Simulation summary

amorphous 3:2:1 indium-gallium-zinc oxide, O atom (bonded to 2 In and 2 Ga; 3.94 Å from the defect) at interstitial H (charge -1; as H on metal; nearest metals Ga at 1.7 Å, Ga at 1.9 Å, Ga at 2.8 Å, Ga at 2.9 Å and In at 3.3 Å) by DFT (r2SCAN) (remark: such values missed their lab check; a learned potential made the glass; usually not the lowest form at this charge) => ¹⁷O quadrupolar coupling constant C_Q 1.11 MHz, η (EFG) 0.26
amorphous ternary oxide containing gallium and zinc in a mole ratio of 2 to 1, O atom (bonded to 2 Ga and 1 Zn; 3.33 Å from the defect) at an O vacancy (charge 0; the missing O was bonded to 2 Ga and 1 Zn; nearest metals Ga at 1.4 Å, Ga at 1.7 Å, Zn at 2.1 Å, Ga at 3.5 Å and Ga at 3.8 Å) by DFT (r2SCAN) (remark: such values missed their lab check; a learned potential made the glass) => ¹⁷O quadrupolar coupling constant C_Q 4.97 MHz, η (EFG) 0.21
Ga2O3 in the amorphous phase, O atom (bonded to 2 Ga; 3.31 Å from the defect) at an O vacancy holding one H (charge -1; as H on metal; the missing O was bonded to 3 Ga; nearest metals Ga at 1.4 Å, Ga at 1.7 Å, Ga at 2.1 Å, Ga at 3.1 Å and Ga at 3.5 Å) by LAK on r²SCAN geometries (remark: such values missed their lab check; a learned potential made the glass; metals trap two of the electrons) => ¹⁷O quadrupolar coupling constant C_Q -4.48 MHz
amorphous ternary oxide containing indium and zinc in a mole ratio of 2 to 1, O atom (bonded to 2 In and 2 Zn; 2.73 Å from the defect) at interstitial H (charge +1; as a hydroxyl; nearest metals In at 2.6 Å, In at 2.7 Å, In at 2.8 Å, In at 2.9 Å and In at 3.0 Å) by LAK on r²SCAN geometries (remark: such values missed their lab check; a learned potential made the glass) => ¹⁷O quadrupolar coupling constant C_Q -1.93 MHz
amorphous Ga-Zn oxide (Ga:Zn = 1:1), O atom (neighbours Ga at 1.86 Å (which has 5 O), Ga at 1.88 Å (4 O), Zn at 2.03 Å (5 O); 3.64 Å from the defect) at interstitial H (charge -1; as H on metal; nearest metals Zn at 1.6 Å, Zn at 1.8 Å, Ga at 3.1 Å, Ga at 3.2 Å and Zn at 3.3 Å) by DFT (r2SCAN) (remark: such values missed their lab check; a learned potential made the glass; usually not the lowest form at this charge) => ¹⁷O quadrupolar coupling constant C_Q 4.91 MHz, η (EFG) 0.52
amorphous In-Ga-Zn oxide (In:Ga:Zn = 1:3:6), O atom (bonded to 1 Ga and 3 Zn; 3.33 Å from the defect) at interstitial H (charge -1; as a hydroxyl; nearest metals Ga at 2.5 Å, Zn at 2.7 Å, Ga at 2.8 Å, Zn at 2.9 Å and In at 2.9 Å) by DFT (r2SCAN) (remark: such values missed their lab check; a learned potential made the glass; metals trap two of the electrons, and in HSE06 such forms are almost never as stable as charge +1; includes a lasting rearrangement of the glass) => ¹⁷O quadrupolar coupling constant C_Q 2.26 MHz, η (EFG) 0.58
amorphous ternary oxide containing gallium and zinc in a mole ratio of 5 to 1, O atom (bonded to 2 Ga and 1 Zn; 2.53 Å from the defect) at an O vacancy holding two H (charge 0; as two H on metals; the missing O was bonded to 2 Ga and 1 Zn; nearest metals Ga at 1.7 Å, Ga at 1.9 Å, Zn at 2.0 Å, Ga at 3.0 Å and Ga at 3.2 Å) by DFT (r2SCAN) (remark: such values missed their lab check; a learned potential made the glass) => ¹⁷O quadrupolar coupling constant C_Q -2.17 MHz, η (EFG) 0.80
amorphous 1:2:1 indium-gallium-zinc oxide, O atom (bonded to 1 In and 2 Ga; 3.79 Å from the defect) at interstitial H (charge +1; as a hydroxyl; nearest metals Ga at 2.3 Å, Ga at 2.4 Å, In at 2.8 Å, Ga at 2.9 Å and In at 3.0 Å) by LAK on r²SCAN geometries (remark: such values missed their lab check; a learned potential made the glass; includes a lasting rearrangement of the glass) => ¹⁷O quadrupolar coupling constant C_Q 4.91 MHz
amorphous In-Ga oxide (In:Ga = 2:1), O atom (bonded to 4 In; 2.93 Å from the defect) at interstitial H (charge +1; as a hydroxyl; nearest metals In at 2.5 Å, In at 2.6 Å, Ga at 2.6 Å, In at 3.0 Å and In at 3.3 Å) by DFT (r2SCAN) (remark: such values missed their lab check; a learned potential made the glass; the sign means little, as η is near 1) => ¹⁷O quadrupolar coupling constant C_Q 2.07 MHz, η (EFG) 0.99
amorphous In-Ga oxide (In:Ga = 1:5), O atom (bonded to 3 In and 1 Ga; 2.83 Å from the defect) at an O vacancy holding one H (charge +1; as H on metal; the missing O was bonded to 1 In and 2 Ga; nearest metals Ga at 2.0 Å, In at 2.1 Å, Ga at 3.0 Å, Ga at 3.1 Å and Ga at 3.6 Å) by LAK on r²SCAN geometries (remark: such values missed their lab check; a learned potential made the glass) => ¹⁷O quadrupolar coupling constant C_Q -2.67 MHz
amorphous Ga-Zn oxide (Ga:Zn = 1:5), O atom (bonded to 1 Ga and 2 Zn; 3.69 Å from the defect) at interstitial H (charge -1; as a hydroxyl; nearest metals Zn at 2.4 Å, Zn at 2.5 Å, Zn at 2.5 Å, Zn at 2.6 Å and Ga at 2.8 Å) by LAK on r²SCAN geometries (remark: such values missed their lab check; a learned potential made the glass; metals trap two of the electrons, and in HSE06 such forms are almost never as stable as charge +1; includes a lasting rearrangement of the glass) => ¹⁷O quadrupolar coupling constant C_Q 4.57 MHz
non-crystalline InGaZnO4 formed by cooling at 3 kelvin per picosecond, O atom (bonded to 1 In and 3 Zn; 2.57 Å from the defect) at an O vacancy (charge +2; the missing O was bonded to 2 In, 1 Ga and 1 Zn; nearest metals Zn at 2.3 Å, Ga at 2.3 Å, In at 2.4 Å, In at 2.4 Å and Zn at 3.7 Å) by HSE06 on r²SCAN geometries (remark: such values missed their lab check; a learned potential made the glass) => ¹⁷O quadrupolar coupling constant C_Q 3.65 MHz
amorphous ternary oxide containing indium and gallium in a mole ratio of 1 to 2, O atom (bonded to 1 In and 2 Ga; 2.58 Å from the defect) at interstitial H (charge -1; as H on metal; nearest metals In at 1.9 Å, In at 2.0 Å, Ga at 3.2 Å, Ga at 3.2 Å and In at 3.5 Å) by LAK on r²SCAN geometries (remark: such values missed their lab check; a learned potential made the glass; usually not the lowest form at this charge; includes a lasting rearrangement of the glass) => ¹⁷O quadrupolar coupling constant C_Q 4.54 MHz
amorphous 1:4:1 indium-gallium-zinc oxide, O atom (bonded to 1 In and 2 Ga; 2.81 Å from the defect) at an O vacancy (charge 0; the missing O was bonded to 3 Ga; nearest metals Ga at 1.5 Å, Ga at 1.6 Å, Ga at 2.6 Å, Ga at 3.5 Å and Zn at 3.5 Å) by DFT (r2SCAN) (remark: such values missed their lab check; a learned potential made the glass) => ¹⁷O quadrupolar coupling constant C_Q 5.23 MHz, η (EFG) 0.78